Calculated properties

Calculations on YAl3N4 (Cm) with r2SCAN meta-GGA yield a static relative permittivity of 10.3.
Calculations on vanadia (Cmcm, no. 63) with r²SCAN and r²SCAN+rVV10 yield a static relative permittivity of 12.4. Experimentally, V2O5 (Pmmn) has a static permittivity of 13.84.
Calculations on Pd3P2Se6S2 (P-3m1) with r²SCAN and r²SCAN+rVV10 yield a static relative permittivity of 8.0.
With r2SCAN meta-GGA, we obtain for BeF₄H₄LiN (Pna2₁, no. 33) a static relative permittivity of 5.7.
Calculations on ZrCuSiAs-type AsLaOZn with r2SCAN meta-GGA yield a static relative permittivity of 24.2.
Calculations on AsPSiZn (I2₁2₁2₁, no. 24) with r2SCAN meta-GGA yield a static relative permittivity of 11.9.
Calculations on F₄PdSr (I4/mcm, no. 140) with r2SCAN meta-GGA yield a static relative permittivity of 5.8.
Calculations on TaRhGe (F-43m) with r2SCAN meta-GGA yield a static relative permittivity of 25.0.
Calculations on thallous arsenate (P6₃, no. 173) with r2SCAN meta-GGA yield a static relative permittivity of 12.1.
With r2SCAN meta-GGA, we obtain for berlinite (AlPO4) (P3121) a static relative permittivity of 4.5. As measured, AlPO4 (P3121) has a static permittivity of 4.73 (berlinite, along a, unclamped).
With r2SCAN meta-GGA, we obtain for C₆FLi₃N₆O₆Sr₂ (P6₃/m, no. 176) a static relative permittivity of 8.4.
With r2SCAN meta-GGA, we obtain for NOSe₂Y₃ (C2/m, no. 12) a static relative permittivity of 14.9.
Calculations on CdCl₂O₂Pb₂ (C2/m, no. 12) with r²SCAN and r²SCAN+rVV10 yield a static relative permittivity of 15.1.
Calculations on BaO₆PtTe (P312, no. 149) with r2SCAN meta-GGA yield a static relative permittivity of 9.3.
With r²SCAN and r²SCAN+rVV10, we obtain for tricalcium diantimonide (Pnma, no. 62) a static relative permittivity of 16.5.
With r2SCAN meta-GGA, we obtain for MgZn7O8 (P3m1) a static relative permittivity of 8.5.
With r2SCAN meta-GGA, we obtain for LaGeBO5 (P31) a static relative permittivity of 11.5.
With r²SCAN and r²SCAN+rVV10, we obtain for Bi₂GeTe₄ (R3̄m, no. 166) a static relative permittivity of 421.0.
Calculations on Cr₂Mg₃O₈ (C222₁, no. 20) with r²SCAN+U and HSE06 yield a static relative permittivity of 11.4.
Calculations on As₆Ca₅Ga₂ (Pbam, no. 55) with r2SCAN meta-GGA yield a static relative permittivity of 17.9.
With r²SCAN and r²SCAN+rVV10, we obtain for BaSrTe₂ (R3̄m, no. 166) a static relative permittivity of 10.7.
With r2SCAN meta-GGA, we obtain for FLaO₃Se (P1̄, no. 2) a static relative permittivity of 8.7.
Calculations on SrLa5F17 (P1) with r2SCAN meta-GGA yield a static relative permittivity of 14.0.
Calculations on delafossite silver indium oxide (R3̄m, no. 166) with r2SCAN meta-GGA yield a static relative permittivity of 8.5.